{"formula": "bare, unpassivated amorphous HfO2", "xc": "HSE06 ΔSCF on r2SCAN+rVV10 geometries", "remark": "its lab check passed, but had no case like this; one small patch, and a learned potential made the glass; its calibration, in a metal, may not carry over", "EB(Hf 4f7/2) (interior site ~5 Å deep, E_vac = 0, calibrated to one experimental line) [eV]": 21.77}